compound, space group, case, functional, remark, phonon mean free path at 50% cumulative thermal conductivity [nm]
rhombohedral ZnInGaO4, R3m, "Be-for-Zn substitution, ordered model, neutral, 1e20 defects/cm³, 300 K, relaxation-time approximation", r2SCAN + T-matrix and Boltzmann transport, "this method missed its lab check; the real, disordered material conducts heat much less well", 190